platinum hafnium oxide Pt2HfO6 (P-31m, no. 162); r2SCAN meta-GGA; Pt–O nearest-neighbor distance 2.01 angstrom; Hf–O nearest-neighbor distance 2.10 angstrom
Ti-Mn-Ru compound Ti6MnRu5 (Immm, no. 71); r2SCAN meta-GGA; n(Ti 3d) per atom summed over filled states 2.8; occupied Ti 3d band center relative to the Fermi level -2.32 eV; n(Mn 3d) per atom summed over filled states 6.0; occupied Mn 3d band center relative to the Fermi level -1.23 eV; n(Ru 4d) per atom summed over filled states 7.4; occupied Ru 4d band center relative to the Fermi level -2.77 eV
brookite TiO2 (Pbca); r²SCAN shifted to the HSE06 gap; refractive index n_a at 589 nm 2.43; refractive index along the b axis at 589 nm 2.53; refractive index along the c axis at 589 nm 2.43; vs lab value: refractive index 2.6 (brookite, at 589 nm, single listed value), refractive index 2.7 (brookite)
Ti-Cu-Ga compound TiCuGa (Imma, no. 74); r2SCAN meta-GGA; energy width ΔE of the hyperbolic window 0.00 eV; average interband ε₂ between 800 and 2500 nm 36